According to r2SCAN, MnMg2Ca2O5 in #166 has a highest spin moment of any atom of 4.510 Bohr magnetons.